First-principles data

An O atom (neighbours Ga at 1.84 Å (which has 3 O), Zn at 1.97 Å (4 O), In at 2.07 Å (5 O); 2.83 Å from the defect) at an O vacancy (charge +1; the missing O was bonded to 1 In, 1 Ga and 1 Zn; nearest metals Ga at 1.6 Å, Zn at 2.4 Å, In at 3.3 Å, Zn at 3.3 Å and Zn at 3.4 Å) in amorphous InGaZnO4 of low density (5.24 g/cm³) was studied in DFT (r2SCAN) (remark: not checked against measurements; a learned potential made the glass; this form is never the stable one in HSE06), where its ¹⁷O isotropic hfcc equals -51.1 MHz, its principal ¹⁷O HFCC (smallest in magnitude) equals -37.8 MHz, its intermediate-magnitude principal component of the oxygen-17 hyperfine interaction equals -38.7 MHz and its largest-magnitude principal value of the ¹⁷O hyperfine tensor equals -76.7 MHz. An O atom (neighbours Ga at 1.82 Å (which has 3 O), Zn at 1.88 Å (4 O), Zn at 1.94 Å (4 O); 2.67 Å from the defect) at an O vacancy (charge +1; the missing O was bonded to 3 Ga; nearest metals Ga at 1.8 Å, Ga at 2.0 Å, Ga at 2.2 Å, Zn at 2.9 Å and Ga at 2.9 Å) in amorphous multicomponent oxide with In, Ga and Zn cations in a mole ratio of 1:4:1 was studied in DFT (r2SCAN) (remark: not checked against measurements; a learned potential made the glass; it may ionize in a larger cell; this form is never the stable one in HSE06), where its ¹⁷O isotropic hfcc equals -59.8 MHz, its principal ¹⁷O HFCC (smallest in magnitude) equals -44.6 MHz, its intermediate-magnitude principal component of the oxygen-17 hyperfine interaction equals -44.7 MHz and its largest-magnitude principal value of the ¹⁷O hyperfine tensor equals -90.2 MHz. An O atom (neighbours Zn at 2.00 Å (which has 4 O), In at 2.19 Å (5 O), In at 2.21 Å (4 O), In at 2.23 Å (6 O); 3.14 Å from the defect) at an O vacancy (charge +1; the missing O was bonded to 1 In and 2 Ga; nearest metals Ga at 1.8 Å, In at 1.9 Å, Ga at 2.9 Å, In at 3.0 Å and Zn at 3.3 Å) in amorphous multicomponent oxide with In, Ga and Zn cations in a mole ratio of 4:2:3 was studied in HSE06 on r²SCAN geometries (remark: not checked against measurements; a learned potential made the glass; this form is never the stable one in HSE06), where its ¹⁷O isotropic hfcc equals -39.2 MHz, its principal ¹⁷O HFCC (smallest in magnitude) equals -28.9 MHz, its intermediate-magnitude principal component of the oxygen-17 hyperfine interaction equals -29.1 MHz and its largest-magnitude principal value of the ¹⁷O hyperfine tensor equals -59.6 MHz. An O atom (neighbours Ga at 1.84 Å (which has 3 O), Ga at 1.85 Å (4 O), Zn at 1.96 Å (4 O); 3.06 Å from the defect) at an O vacancy (charge +1; the missing O was bonded to 2 Ga and 2 Zn; nearest metals Ga at 1.9 Å, Zn at 2.4 Å, Zn at 2.4 Å, Ga at 2.7 Å and Ga at 3.5 Å) in amorphous multicomponent oxide with In, Ga and Zn cations in a mole ratio of 1:3:6 was studied in LAK on r²SCAN geometries (remark: not checked against measurements; a learned potential made the glass; this form is never the stable one in HSE06), where its ¹⁷O isotropic hfcc equals -42.3 MHz, its principal ¹⁷O HFCC (smallest in magnitude) equals -28.8 MHz, its intermediate-magnitude principal component of the oxygen-17 hyperfine interaction equals -28.9 MHz and its largest-magnitude principal value of the ¹⁷O hyperfine tensor equals -69.4 MHz. An O atom (neighbours Ga at 1.87 Å (which has 3 O), Zn at 2.01 Å (4 O), Zn at 2.01 Å (4 O), In at 2.14 Å (6 O); 2.82 Å from the defect) at an O vacancy (charge +1; the missing O was bonded to 2 Ga and 1 Zn; nearest metals Ga at 1.5 Å, Ga at 1.8 Å, Zn at 2.0 Å, In at 3.2 Å and Zn at 3.2 Å) in amorphous multicomponent oxide with In, Ga and Zn cations in a mole ratio of 1:1:2 was studied in DFT (r2SCAN) (remark: not checked against measurements; a learned potential made the glass; the structure isn't a minimum in HSE06; this form is never the stable one in HSE06), where its ¹⁷O isotropic hfcc equals -34.6 MHz, its principal ¹⁷O HFCC (smallest in magnitude) equals -21.6 MHz, its intermediate-magnitude principal component of the oxygen-17 hyperfine interaction equals -21.8 MHz and its largest-magnitude principal value of the ¹⁷O hyperfine tensor equals -60.3 MHz. An O atom (neighbours Ga at 1.85 Å (which has 5 O), Zn at 2.06 Å (5 O), In at 2.11 Å (4 O), In at 2.20 Å (6 O); 3.52 Å from the defect) at an O vacancy holding one H (charge 0; as H on metal; the missing O was bonded to 3 In; nearest metals In at 2.0 Å, In at 2.1 Å, In at 2.1 Å, Ga at 3.5 Å and In at 3.8 Å) in amorphous multicomponent oxide with In, Ga and Zn cations in a mole ratio of 3:1:1 was studied in DFT (r2SCAN) (remark: not checked against measurements; a learned potential made the glass; it may ionize in a larger cell; this form is never the stable one in HSE06), where its ¹⁷O isotropic hfcc equals -99.0 MHz, its principal ¹⁷O HFCC (smallest in magnitude) equals -84.0 MHz, its intermediate-magnitude principal component of the oxygen-17 hyperfine interaction equals -84.0 MHz and its largest-magnitude principal value of the ¹⁷O hyperfine tensor equals -129 MHz. Within HSE06 on r²SCAN geometries, an O atom (neighbours Ga at 1.80 Å (which has 3 O), Zn at 1.87 Å (4 O), Zn at 1.91 Å (4 O); 2.91 Å from the defect) at an O vacancy (charge +1; the missing O was bonded to 2 Ga and 1 Zn; nearest metals Ga at 1.7 Å, Zn at 1.9 Å, Zn at 2.5 Å, Ga at 3.2 Å and Zn at 3.6 Å) in a-Ga-Zn-O (cation ratio Ga:Zn = 1:2) (remark: not checked against measurements; a learned potential made the glass; this form is never the stable one in HSE06) is found to have a ¹⁷O isotropic hfcc of -37.2 MHz, a principal ¹⁷O HFCC (smallest in magnitude) of -26.3 MHz, an intermediate-magnitude principal component of the oxygen-17 hyperfine interaction of -26.6 MHz and a largest-magnitude principal value of the ¹⁷O hyperfine tensor of -58.6 MHz. An O atom (neighbours Ga at 1.87 Å (which has 3 O), Ga at 1.87 Å (4 O), Zn at 1.93 Å (4 O); 3.17 Å from the defect) at an O vacancy (charge +1; the missing O was bonded to 1 In, 1 Ga and 1 Zn; nearest metals Ga at 1.9 Å, Zn at 2.5 Å, In at 2.6 Å, In at 3.1 Å and Ga at 3.4 Å) in amorphous multicomponent oxide with In, Ga and Zn cations in a mole ratio of 3:2:1 was studied in LAK on r²SCAN geometries (remark: not checked against measurements; a learned potential made the glass; it may ionize in a larger cell; this form is never the stable one in HSE06), where its ¹⁷O isotropic hfcc equals -59.0 MHz, its principal ¹⁷O HFCC (smallest in magnitude) equals -49.9 MHz, its intermediate-magnitude principal component of the oxygen-17 hyperfine interaction equals -49.9 MHz and its largest-magnitude principal value of the ¹⁷O hyperfine tensor equals -77.1 MHz.